Within r2SCAN, BaGa₂Ge₂O₈ [P2₁/c, no. 14] is found to have a phonon mean free path at which the normalized cumulative κL reaches 0.5 (BTE with r2SCAN, T = 300 K) of 37.7 nm and a four-phonon contribution to the total scattering rate of heat-carrying phonons at 300 K (BTE, r2SCAN) of 16.3 %.
TiV₂C (titanium vanadium carbide) [P4/nmm, no. 129] was studied in r2SCAN, where its crystal density equals 5.49 g/cc, its E_hull (compound itself excluded from the hull) equals 29 meV atom⁻¹, its cohesive energy equals 5.90 eV/atom and its Fermi-level density of states equals 0.67 per eV per atom.
Within the Boltzmann equation for a metal (r²SCAN, scaled by Ziman's formula, with PBEsol's spin-orbit correction), K2PtAg3 [R-3m] is found to have a Ziman resistivity ρe-ph at T = 77 K (r²SCAN plus SOC correction, if any) of 3.37 μΩ·cm.
Within r²SCAN0, of the electrons alone, at long wavelengths, Zn₂HfO₄ (zinc hafnium oxide) [P4₁22, no. 91] is found to have a Δn of 0.000 and a RI of 1.922.
Within r²SCAN with spin-orbit coupling, by independent particles and with the shift to G0W0's gap, where absorption reaches 1 per μm, K₂NaAs (potassium sodium arsenide) [P6₃/mmc, no. 194] (gap: G0W0, wavelength: 589, thickness: 500) is found to have an E(α = 1 μm⁻¹) with SOC of 1.25 eV.
Within r²SCANh, Sr₃Nb₂O₈ (strontium niobium oxide) [R3̄m, no. 166] is found to have a calculated VBM–CBM gap of 5.77 eV.
Within r2SCAN, ZrGe₂O₆ [P4₂/mnm, no. 136] is found to have a phonon thermal conductivity κph in the direction where it is highest, from the Boltzmann equation with r2SCAN at 300 K of 10.80 W m-1 K-1.
Within r²SCAN+U, ZnAlCrO₄ (zinc aluminum chromium oxide) [P4₁22, no. 91] is found to have a K0 of 205 GPa.
Within r2SCAN, DyPt₄In₄ intermetallic [P6₃/mmc, no. 194] (remark: 4f moments left out) is found to have a net spin moment of 0.00 Bohr magnetons per atom.
The (001) surface of Zr2Mo2C3 [C2/m] was studied in r2SCAN, where its surface formation energy equals 2.26 J/m2.
Within r2SCAN, Ca2HoTaO6 [P21/c] is found to have a volume per atom of 13.0 A^3/atom.
Within r2SCAN, the (112) surface of ScNiIrSi3 [I4/mmm] (no spin) is found to have a surface formation energy of 1.85 J/m2.